HSE06 predicts that defect complex V_O + 2 H near the heterointerface of an amorphous HfO2 film on amorphous InGaZnO4 (depth in a-InGaZnO4 = 2.0 Å, relative to interface 2) (remark: one site in one model; a nearby site is lower; a lower state of another sort isn't counted; a lower structure may be missing; the passivant doesn't stay bonded at the defect; not checked against measurements) has a dissociation energy into 2 separate interstitial H atoms 5.8 Å into amorphous InGaZnO4 (positive if bound), Fermi level at the valence band maximum of amorphous InGaZnO4 of -0.83 eV, a H binding energy, positive when bound, referenced to 2 separate H_i 5.8 Å into a-InGaZnO4, EF at mid-gap of a-InGaZnO4 of -0.83 eV and a binding energy of 2 H atoms relative to separate interstitials 5.8 Å into amorphous InGaZnO4 (positive if bound), Fermi level at the amorphous InGaZnO4 conduction-band edge of -0.83 eV.